- Ag3Cu2Ir2 in C2/m, monoclinic: DFT-PBEsol crystal density 13.69 g/cm³, average nearest-neighbor distance 2.597 angstrom, a-axis lattice constant 8.635 angstrom, unit cell dimension b 3.924 angstrom, unit cell dimension c 6.028 angstrom, β (conventional cell) 97.30 deg